DFT results

BaCa2V2O7 (space group Cmcm) by PBE+U → net magnetization 0.00 μB per atom
Ge2V2Te5 (space group P3m1) by DFT (PBEsol) → net magnetization 0.49 μB per atom
Ni2OSBr2 (space group Pmm2) by LDA+U → net magnetization 0.33 μB per atom
HfTiV2O8 (space group Pm), -3% biaxial strain in the (001) plane by r2SCAN meta-GGA → net magnetization 0.17 μB per atom
iron dibromide (FeBr2), free-standing 2D crystal by HSE06 hybrid DFT → net magnetization 1.33 μB per atom
PtCo7Si4 (space group Pmm2) by WC → net magnetization 0.11 μB per atom
CoPtAl2 (space group P4/mmm), -1% isotropic strain within the (001) plane by r2SCAN meta-GGA → net magnetization 0.23 μB per atom
Pb2NbRuO6 (space group P4/mmm) by r2SCAN meta-GGA → net magnetization 0.11 μB per atom
Na4MgFe3F12 (space group Im-3m) by r2SCAN meta-GGA → net magnetization 0.60 μB per atom
lanthanum iron oxide (LaFeO3) (space group R-3c) by HSE06 hybrid DFT → net magnetization 1.00 μB per atom; vs observed: LaFeO3 (orthorhombic perovskite, Pnma): saturation moment per atom = 0.0088 μB (single crystal, in a saturating field, weak ferromagnetic moment of canted antiferromagnet, bulk)
MgMn3O7 (space group R-3) by PBE+U → net magnetization 0.82 μB per atom
ErNi4Ag (space group F-43m) by r2SCAN meta-GGA (remark: doubtful) → net magnetization 0.73 μB per atom
Mn6Pt5Cu (space group Pmmm) by DFT (PBEsol) → net magnetization 2.13 μB per atom
EuPbTe2 (space group R-3m), uniaxial strain ε = +1.6% along [0001] by DFT (PBE) → net magnetization 1.75 μB per atom
B20 manganese silicide by revTPSS → net magnetization 0.50 μB per atom; vs observed: saturation moment per atom = 0.2 μB (magnetization measurement)
MnFe2Co8Ni (space group Cmm2), -1.2% isotropic strain within the (001) plane by DFT (PBE) → net magnetization 1.77 μB per atom